{"compound": "AgP2O6", "space_group": "Cmcm", "method": "r2SCAN", "net magnetic moment μ [μB per atom]": 0.0}
{"compound": "Rb4KU3O12", "space_group": "Im-3m", "method": "r2SCAN", "net magnetic moment μ [μB per atom]": 0.1}
{"compound": "C8H16CuN8Pt", "space_group": "#2", "method": "r2SCAN+rVV10", "net magnetic moment μ [μB per atom]": 0.0}
{"compound": "NaLi2UCl6", "space_group": "#146", "method": "r2SCAN+U", "net magnetic moment μ [μB per atom]": 0.3}